Simulation summary

[DD-RSH-CAM] Al4Sb3As (P-43m), Cr at an interstitial site, chemically ordered alloy (remark: a lower state may be missing; a charge may not be stable; a further charge may be stable; this method missed its lab check): upper limit of the stable charge-state range = 2 e
[HSE06 hybrid DFT] orthorhombic tantalum(V) nitride, Ag at an interstitial site (remark: a lower state may be missing; a charge may not be stable; a further charge may be stable; this method missed its lab check): upper limit of the stable charge-state range = 3 e
[HSE06 hybrid DFT] ZnMgO2 (Pmc2_1), Pd at an interstitial site, chemically ordered alloy (remark: a lower state may be missing; a further charge may be stable; this method missed its lab check): upper limit of the stable charge-state range = 3 e, lowest thermodynamically stable charge state = 0.00 e
[HSE06 hybrid DFT] Al3GaP4 (P-43m), substitutional Mo on the Ga site, chemically ordered alloy: upper limit of the stable charge-state range = 1 e, lowest thermodynamically stable charge state = -1 e